Computed values

| compound | space group | case | functional | remark | result |
|---|---|---|---|---|---|
| CuAl2 | I4/mcm | free-standing 1.1 nm thick (100) film, 11 atomic layers, both faces Al-terminated and cut 1.09 Å above the next Al layer, with 3.5 Cl atoms/nm² adsorbed in an ordered layer on the top face | RPBE on rescaled r2SCAN geometries | not checked against measurements; partly reconstructed from the ideal cut | E_ads per Cl atom (vs. ½ Cl₂, negative = exothermic, ZPE excluded) -2.41 eV |
| indium phosphide | - | S–O complex (S_P–O_P), charge +1, spin 1/2, about Cs symmetry, nucleus: In with 1 O at 2.30 Å and 3 P at 2.57 to 2.59 Å, 3.74 Å from the atom with the most spin, mean of 2 alike | hybrid DFT (HSE06) | this charge is never the stable one; the isotropic part lacks core polarization | ¹¹⁵In HFC tensor principal value closest to zero 558 MHz; A(¹¹⁵In) principal value (second largest in magnitude) 559 MHz; ¹¹⁵In hyperfine A-tensor eigenvalue with the largest absolute value 629 MHz |
| one adsorbed Au atom on an Cu(110) substrate | - | - | transition-state theory on PBEsol with r2SCAN+rVV10's prefactor | the same calculation in r2SCAN+rVV10 missed its lab check on barriers; the prefactor is assumed, and may be tenfold off | k_ex per path, adatom ↔ surface atom (T = 25 °C) 740000 s⁻¹; k_ex per path, adatom ↔ surface atom (T = 100 °C) 1.4e+07 s⁻¹; k_ex per path, adatom ↔ surface atom (T = 250 °C) 3.8e+08 s⁻¹; k_ex per path, adatom ↔ surface atom (T = 400 °C) 2.4e+09 s⁻¹ |
| InMe3 adsorbed on bare tetragonal SrTiO3(001), TiO2-ended | - | coverage 0.83 per nm², reacted: split into InCH3 (on O) and 2 × CH3 (on Ti), 2 In-C bonds opened | r2SCAN+rVV10 | the real surface's reconstruction is left out | QTAIM net charge on the adsorbate's original atoms 0.34 e; vacuum level shift ΔE_vac due to adsorption 0.22 eV |
| Co(CO)₃(NO)_ad → Co(CO)₂(NO)_ad + CO_ad on H-precovered CoSi₂(111) (Si-term., 8.1 H_ad/nm²) | - | 1.12 nm² surface supercell | r2SCAN+rVV10//rev-vdW-DF2 | the same calculation in rev-vdW-DF2 missed its lab check on clean surfaces' barriers; counts from the reactant's rearranged layer; the top may be too high, as its layer is in a higher form than the reactant's; any barrier to entering the layer is left out | saddle-point energy with respect to the gaseous reactant 0.04 eV |
| scission of surface-bound Hf(NH₂)Br₄ into surface-bound HfBr₄ and NH₂ on the Hf/N termination of HfN(100) | - | - | harmonic transition-state theory on rev-vdW-DF2 | this method missed its lab check on barriers | 200 °C forward rate constant, log10(k/s⁻¹) 1.5; 300 °C forward rate constant, log10(k/s⁻¹) 3.4; 400 °C forward rate constant, log10(k/s⁻¹) 4.8; log10 of the reverse rate constant in s⁻¹ at 300 °C, per site at unit coverages 4.6 |
| gallium nitride | - | Fe–As complex (Fe_Ga–As_N), charge -1, spin 2, about C1 symmetry, nucleus: N with 4 Ga at 1.95 to 1.98 Å, 2.69 Å from the atom with the most spin | DD-PBE0 on HSE06 geometries | - | isotropic ¹⁴N hfcc 4.95 MHz; axial part b of the ¹⁴N hyperfine interaction (A∥ = a_iso + 2b) 0.47 MHz; quadrupolar coupling constant C_Q for nitrogen-14 -0.17 MHz; Voronoi spin population of the atom 0.034 electrons |
| reaction of InH(CH₃)₂ with H₂ to form InH₂(CH₃) and CH₄ in the gas phase | - | - | ωB97X-D3(BJ) | - | change in entropy from reactants to products at 298 K and 1 bar 13.6 J/(mol K); vibrational zero-point term in Δ_rH 13.4 kJ/mol |
| HfO₂ on (001) silicon | - | Si atom (bonded to 1 B at 2.04 Å and 3 Si at 2.35 to 2.37 Å; bonded to the added B; 1.8 Å into the Si from the interface) at a Si dangling bond (backed by two Si and one O) with B in place of the Si (charge 0; 1.1 Å into the Si from the interface) in a stack | HSE06 ΔSCF | atoms' shifts narrowly missed their lab check; one small model of the interface; the frozen core made Si's shifts 12% too large in test molecules | XPS binding-energy shift of Si 2p from the same atom's defect-free value -0.03 eV |
| amorphous Ga-Zn oxide (Ga:Zn = 1:2) | - | Zn atom (bonded to 4 O; to 5 O without the defect; 3.73 Å from the defect) at interstitial H (charge -1; as H on metal; nearest metals Zn at 1.6 Å, Zn at 1.6 Å, Ga at 3.0 Å, Zn at 3.5 Å and Zn at 3.6 Å) | DFT (r2SCAN) | such values missed their lab check; a learned potential made the glass; usually not the lowest form at this charge; includes a lasting rearrangement of the glass | QCC C_Q for Zn-67 -17.5 MHz; quadrupolar asymmetry 0.13 |
| amorphous In-Ga oxide (In:Ga = 3:1) | - | In atom (bonded to 6 O; 3.94 Å from the defect) at an O vacancy holding one H (charge +1; as H on metal; the missing O was bonded to 2 In and 2 Ga; nearest metals Ga at 1.9 Å, In at 2.3 Å, Ga at 2.4 Å, In at 2.5 Å and Ga at 3.4 Å) | HSE06 on r2SCAN geometries | such values missed their lab check, which had only other elements; a learned potential made the glass; the structure isn't a minimum in HSE06; includes a lasting rearrangement of the glass | C_Q (e²qQ/h) of ¹¹⁵In -264 MHz |
| ZrSiO4 | I41/amd | La on Zr's site next to N on O's site, charge +1, spin 1/2, about C1 symmetry, nucleus: La with 7 O at 2.29 to 2.47 Å and 1 N at 2.64 Å, part of the defect, 2.64 Å from the atom with the most spin | PBEsol on HSE06 geometries | a lower, rearranged state exists; the isotropic part lacks core polarization | ¹³⁹La Fermi contact hyperfine coupling 22.9 MHz; anisotropic HF constant b of ¹³⁹La (defined by A∥ = a + 2b) 28.4 MHz |
| amorphous InGaZnO4 (cooled at 270 K/ps) | - | O atom (bonded to 3 Zn; to 1 In and 3 Zn without the defect; 2.92 Å from the defect) at an O vacancy with one H 3.5 Å away (charge -1; as H on metal; the missing O was bonded to 1 In and 3 Zn; the metals nearest to the vacant site are In at 1.6 Å, In at 1.8 Å, Zn at 2.0 Å, Zn at 3.6 Å and In at 3.9 Å) | LAK on r2SCAN geometries | such values missed their lab check; a learned potential made the glass; metals trap two of the electrons, and in HSE06 such forms are almost never as stable as charge +1; includes a lasting rearrangement of the glass | NQCC C_Q for ¹⁷O 4.30 MHz |
| CH3 adsorbed on Si-terminated PtSi(011) (axes b < a < c) precovered with 6.3 Cl per nm² | - | 1.58 nm² cell | r2SCAN+rVV10//rev-vdW-DF2 | the same calculation in rev-vdW-DF2 missed its lab check on clean surfaces; the surface itself rearranges | energy of adsorption (negative = exothermic) -1.57 eV; ΔE_ads relative to the clean surface (positive = weaker adsorption) 1.51 eV |
| polar orthorhombic hafnium oxide | Pca2₁, #29 | Si–Al complex (Si_Hf–Al_Hf), minimum-energy configuration at every charge state | hybrid DFT (HSE06) | not checked against measurements | relaxation volume (charge state -3, electron reservoir at the VBM) 9.4 Å^3; trace of the relaxation volume tensor for q = -3, E_F at the CBM 5.2 Å^3; slope of defect formation energy vs. (001) biaxial tensile strain, charge state -3, Fermi level at VBM -285 meV/%; strain derivative of the defect formation energy under uniaxial tension along [100], charge state -3, Fermi level at the VBM -23 meV/% |
| O vacancy holding one H in amorphous Sn-Zn oxide (Sn:Zn = 1:2) | - | charge: +1, H–Zn bonds: 1.64 Å and 1.69 Å, nearest O to H: 2.49 Å | DFT (r2SCAN) | a learned potential made the glass; this method's wavenumbers just missed their lab check | top harmonic frequency among the H vibrations 1717 cm⁻¹; Bader charge of the hydrogen atom -0.41 e |
| amorphous In-Ga-Zn oxide (In:Ga:Zn = 5:1:6) | - | O atom (bonded to 2 In and 2 Zn; 2.70 Å from the defect) at interstitial H (charge -1; as H on metal; nearest metals Zn at 1.7 Å, Zn at 1.9 Å, In at 2.3 Å, Zn at 2.5 Å and Zn at 3.1 Å) | DFT (r2SCAN) | such values missed their lab check; a learned potential made the glass; usually not the lowest form at this charge; includes a lasting rearrangement of the glass | NQCC C_Q for ¹⁷O 5.57 MHz; quadrupolar asymmetry 0.37 |
| sinoite (disilicon dinitride oxide) | - | vanadium substituting for Si, charge 0, spin 1/2, about C1 symmetry, nucleus: V with 1 O at 1.75 Å and 3 N at 1.84 to 1.85 Å, part of the defect and with the most spin | DD-PBE0 on HSE06 geometries | - | Voronoi spin population of the atom 0.966 electrons |
| AlF3 | - | recoiling Al atom, α-AlF3 structure, bonded to 6 F, 176-atom cell at 0 K, kicked along [-0.28 1 -0.72 -0.28], 24° from pointing at a bonded neighbour, on a line that passes 0.8 Å from the F atom 1.6 Å ahead, one trajectory after a recoil of 74 eV | r2SCAN molecular dynamics | - | excess potential energy over the defect-free crystal at t = 3.43 fs 12.50 eV; excess potential energy over the defect-free crystal at t = 4.96 fs 20.89 eV; excess potential energy over the defect-free crystal at t = 7.29 fs 13.14 eV; excess potential energy over the defect-free crystal at t = 10.62 fs 24.17 eV; excess potential energy over the defect-free crystal at t = 16.15 fs 23.46 eV; excess potential energy over the defect-free crystal at t = 24.46 fs 31.35 eV |
| a shorted capacitor of polar (Pca21) HfO2 (001) between RhAl(110) electrodes | - | 8 cation planes thick, CsCl-type RhAl strained to fit the film, abrupt single-domain model, polarization counted from cubic fluorite, polarized from bottom to top, with one O moved from the film's outermost layer into the electrode at the top interface, one per 79 Å², neutral cell, planes counted from the interface that the polarization points away from | r2SCAN+rVV10 | not checked against measurements; an electrode reconstructed | cation ⟨q_Bader⟩ in cation layer 7 2.65 e; cation ⟨q_Bader⟩ in cation layer 8 2.35 e |
| (0001) facet of LaF₃ | - | ligand transfer F* + Al(CH3)3 → CH3* + AlF(CH3)2, which hands CH3 to a top La atom (originally bonded to 9 F; already with 2 CH3 in place of as many F), surface unit cell of 1.33 nm² | ωB97M-V//r2SCAN+rVV10 | not checked against measurements; the ligand ends on another atom | E_rxn, isolated reactants to isolated products 0.83 eV; desorption energy of the gaseous reaction product 1.12 eV |
| the aqueous cleavage of the Si-Cl bond of Si(SiH3)3-Cl (a cluster model of silicon after a halogen's etch) by HF | - | 1 further explicit water, etchant at 1 mol/L, associative path | ωB97M-V/SMD//B3LYP-D4 | this method missed its lab check | Gibbs energy change ΔG for forming the prereaction complex from the separated reactants at 25 °C 30.4 kJ/mol; ΔG(INT) vs. separated reactants (adduct, 25 °C) 42.2 kJ/mol; ΔG of the product complex vs. separated reactants (25 °C) 24.9 kJ/mol |
| hydroxylated ZrO₂(1̄11) of the monoclinic phase, with 4.5 bridging OH groups per nm² | - | reaction O-H* + Zr(OtBu)4 → O-Zr(OtBu)3* + tBuOH (first ligand exchange), 1.33 nm² surface cell | r2SCAN+rVV10 | - | TS bond length of the new H-O bond 1.09 Å; TS bond length of the new Zr-O bond 2.19 Å; TS bond length of the scissile O-H bond 1.37 Å; TS bond length of the scissile Zr-O bond 2.27 Å |
| amorphous oxide with a metal composition of In:Ga:Zn = 2:1:2 | - | In atom (bonded to 6 O; 3.85 Å from the defect) at an O vacancy holding one H (charge +1; as H on metal; the missing O was bonded to 1 In, 1 Ga and 1 Zn; nearest metals Ga at 1.9 Å, Zn at 2.2 Å, Zn at 2.7 Å, In at 3.0 Å and Ga at 3.7 Å) | HSE06 on r2SCAN geometries | such values missed their lab check, which had only other elements; a learned potential made the glass; the sign means little, as η is near 1 | C_Q (e²qQ/h) of ¹¹⁵In -164 MHz |
| gas-phase reaction of Al(N(CH₃)₂)3 with N₂H₄ to form Al(N(CH₃)₂)2(NH₂NH) and HN(CH₃)₂ | - | - | transition-state theory with Eckart tunneling on ωB97M-V//ωB97X-D3(BJ) | this method missed its lab check on rates; a lower saddle may exist; overstated, as the saddle lies below the reactants | log10 of the high-pressure-limit rate constant (cm³ molecule⁻¹ s⁻¹) at 100 °C -11.4; log10 of the high-pressure-limit rate constant (cm³ molecule⁻¹ s⁻¹) at 200 °C -12.0; log10 of the high-pressure-limit rate constant (cm³ molecule⁻¹ s⁻¹) at 300 °C -12.3; log10 of the high-pressure-limit rate constant (cm³ molecule⁻¹ s⁻¹) at 400 °C -12.5 |
| a shorted capacitor of tetragonal (P4mm) KNbO3 (001) between Pt(001) electrodes | - | 16 cation planes thick, ending in NbO2 below and KO above, fcc Pt strained to fit the film, abrupt single-domain model, polarized toward the top interface, planes counted from the interface that the polarization points away from | r2SCAN+rVV10 | not checked against measurements | cation ⟨q_Bader⟩ in cation layer 1 2.65 e; cation ⟨q_Bader⟩ in cation layer 2 0.84 e; cation ⟨q_Bader⟩ in cation layer 3 2.84 e; cation ⟨q_Bader⟩ in cation layer 4 0.83 e; cation ⟨q_Bader⟩ in cation layer 5 2.84 e; cation ⟨q_Bader⟩ in cation layer 6 0.83 e |
| 4H-silicon carbide | - | Si–N complex (Si_C–N_C), 4H polytype, charge 0, spin 1/2, on the hexagonal site of C and the quasi-cubic site of C, about Cs symmetry, nucleus: N with 4 Si at 1.88 to 1.91 Å, part of the defect, 1.91 Å from the atom with the most spin | hybrid DFT (HSE06) | this charge is never the stable one | nitrogen-14 hyperfine interaction tensor eigenvalue closest to zero 86.0 MHz; nitrogen-14 hyperfine interaction tensor eigenvalue with the middle absolute value 86.5 MHz; largest-magnitude principal value of the ¹⁴N hyperfine tensor 88.7 MHz; core-polarization contribution to the ¹⁴N isotropic hyperfine coupling constant 1.20 MHz |
| fluorinated α-Al2O3(0001), with 15.3 F per nm² | - | ligand transfer F* + Al(CH3)3 → CH3* + AlF(CH3)2, which hands CH3 to a top Al atom (originally bonded to 3 O and 3 F; already with 2 CH3 in place of as many F), 1.37 nm² cell | r2SCAN+rVV10 | not checked against measurements | ΔE_ads before reaction (negative if bound) -0.48 eV |
| the reaction SiFI2* → SiI2* + F* on Si-terminated ZrSi2(021) (axes c < a < b) | - | - | harmonic transition-state theory on r2SCAN+rVV10//rev-vdW-DF2 | the same calculation in rev-vdW-DF2 missed its lab check on barriers | 200 °C forward rate constant, log10(k/s⁻¹) 2.7; 300 °C forward rate constant, log10(k/s⁻¹) 4.4; 400 °C forward rate constant, log10(k/s⁻¹) 5.6; log10 of the reverse rate constant in s⁻¹ at 300 °C, per site at unit coverages 2.1 |
| zinc-blende ZnS | F-43m | vacancy of S, net spin 1 μB at charge +1 and 0 μB at charge 0 | DD-r2SCAN | one charge is never the lowest (negative U) | (+/0) CTL above the VBM 1.53 eV; (+/0) CTL below the CBM 2.41 eV |
| Y₂O₃(111) (bixbyite, hydroxylated, bridging OH: 3.1 nm⁻²) | - | surface Y atom (bonded to 6 O, and to O of the adsorbate; 1.5 Å below the adsorbate-free surface's top heavy atom) beside reacted acetic acid (split into C2H3O2 (on Y) and H (on O)), adsorbed at a surface density of 0.52 × 10¹⁴ per cm² | r2SCAN on r2SCAN+rVV10 geometries | other products may be lower | Y Bader charge (ground state) 2.23 e; net Bader charge of the core-ionized yttrium atom, core-hole charge included 2.53 e |
| wz-ZnO(101̄0) surface, modified from bare by replacing O with 2 Cl (1.5 nm⁻²) | - | recoil ejection of Zn from the surface, kick along the outward normal to the Zn atom, which has 2 Zn-O and 2 Zn-Cl bonds to the surface and lies 2.85 Å below the highest atom, 1.34 nm² cell at 0 K, one trajectory after a recoil of 13.85 eV, the departing fragment being the kicked atoms with any ligands that hung on them, less any that have broken away | r2SCAN molecular dynamics | - | Δz(t = 67.82 fs) of the outgoing fragment 3.54 Å; Δz(t = 81.35 fs) of the outgoing fragment 4.07 Å; Δz(t = 93.7 fs) of the outgoing fragment 4.51 Å; Δz(t = 110.21 fs) of the outgoing fragment 5.05 Å; Δz(t = 128.18 fs) of the outgoing fragment 5.55 Å; Δz(t = 147.98 fs) of the outgoing fragment 6.03 Å |